- Cp adsorbed on Al/Ni-terminated NiAl(110) precovered with 12.2 Al per nm², in-plane cell area 1.64 nm²: optB88-vdW//rev-vdW-DF2 (remark: the same calculation in rev-vdW-DF2 missed its lab check on clean surfaces) ΔE_f [CH4(g)/H2(g) reference] 4.94 eV
- amorphous Si3N4 with 4.3 NH2 and 4.3 NH per nm², reaction [C11H19O2]* + Mo(CO)6 → [C11H19O2]Mo(CO)5* + CO at a full inhibitor layer of 2,2,6,6-tetramethyl-3,5-heptanedione (enol) (bound by Hthd + NH2* → C11H19O2* + NH3; 1.7 per nm²), less one molecule per cell,, 1.16 nm² cell: r2SCAN+rVV10 (remark: not checked against measurements; its edge-sharing tetrahedra may be unusually reactive; one patch of a glass that a learned potential made; the reference layer relaxed to a lower form; the slab has a lower form) TS energy relative to separated reactants 1.01 eV, activation barrier from the adsorbed state 1.67 eV, ΔE_r for forming the adsorbed products from the non-interacting reactants 0.42 eV, reaction energy between isolated reactants and isolated products 0.73 eV